Calculated properties

Formula  Case  Theory  Remark  Result
adsorbate-free Ru(0001)  band of the rock of CH3 bonded to N (mixed with the antisymmetric deformation of CH3 bonded to N; the highest in wavenumber of 3 such; 4 modes per cell) at the reacting site after the step Ti(NMe2)4 → Ti(NMe2)3* + NMe2*, 1.0 nm² surface cell  r2SCAN+rVV10  not checked against measurements; the product may have lower forms  IR intensity per cell with the field normal to the surface 9.5 km/mol
bare Ir(111)  band of the antisymmetric Ir-N stretch of NH2 bonded to two Ir (2 modes per cell) at the reacting site after the step N2H4 → NH2* + NH2* (N2H4 dissociates at its N-N bond), 1.0 nm² cell  rev-vdW-DF2  not checked against measurements; the product may have lower forms  IR intensity per cell with the field normal to the surface 0.0 km/mol
amorphous SiO$_{2}$ with a surface OH density of 4.1 nm⁻²  band of the O-H stretch of hydrogen-bonded OH bonded to Si (the lower in wavenumber of 2 such; one mode per cell) at the reacting site before the step O-H* + (O)2Hf(C5H5)(NMe2)* → (O)3Hf(C5H5)* + HNMe2 (earlier: HfCp(NMe2)3 binds at O-H and loses NMe2 as HNMe2, then the grafted group loses NMe2 as HNMe2 to another O-H), 1.5 nm² surface cell  r2SCAN+rVV10  not checked against measurements; one small patch, and a learned potential made the glass  IR intensity per cell with the field normal to the surface 0.0 km/mol
bare amorphous InGaZnO$_{4}$  band of the symmetric C-H stretch of CH3 bonded to two Zn (one mode per cell) at the reacting site after the step AlMe2* → AlMe* + Me* (earlier: AlMe3 monomer dissociates at its bond to Me), 1.2 nm² surface cell  r2SCAN+rVV10  not checked against measurements; one small patch, and a learned potential made the glass; the product may have lower forms  IR intensity per cell with the field normal to the surface 0.6 km/mol
bare buckled-dimer Ge(100)-p(2×2) surface  band of the torsion of CH3 bonded to N (mixed with the skeletal bend at Hf bonded to two Ge and three N; 4 modes per cell) at the reacting site after the step Hf(NMe2)4 → Hf(NMe2)3* + NMe2*, 1.3 nm² surface cell  rev-vdW-DF2  not checked against measurements; the product may have lower forms  IR intensity per cell with the field normal to the surface 2.5 km/mol
AlN(10$\bar{1}$0) with 1 ML NH$_{2}$ atop surface Al and 1 ML H atop surface N (one per site)  band of the scissor of NH2 bonded to Hf (2 modes per cell) at the reacting site after the step N-H* + N-Hf(NH2)3* → (N)2Hf(NH2)2* + NH3 (earlier: HfCl4 binds at N-H and loses Cl as HCl, then NH3 replaces the grafted group's Cl with NH2, releasing HCl (three times)), 0.9 nm² surface cell  rev-vdW-DF2  not checked against measurements; the product may have lower forms  IR intensity per cell with the field normal to the surface 28 km/mol
Si(001)-(2×1):H surface  band of the wag of BH2 bonded to two Si (mixed with the antisymmetric Si-B stretch of BH2 bonded to two Si; one mode per cell) at the reacting site after the step BH3(g) + H* → BH2* + H2(g) (at a surface Si atom), 2.4 nm² surface cell  GGA-PBEsol  not checked against measurements; other bonds also changed, which the equation doesn't show; the product may have lower forms; rough, from few k-points  IR intensity per cell summed over both in-plane directions 0.4 km/mol
hydroxylated monoclinic HfO$_{2}$($\bar{1}$11) slab carrying 2.3 bridging and 2.3 terminal OH groups per square nanometer  band of the Si-O stretch of O bonded to two Hf and Si (one mode per cell) at the reacting site after the step O-H* + SiMe3(NMe2) → O-SiMe3* + HNMe2, 1.3 nm² surface cell  r2SCAN+rVV10  not checked against measurements; the product may have lower forms  IR intensity per cell with the field normal to the surface 220 km/mol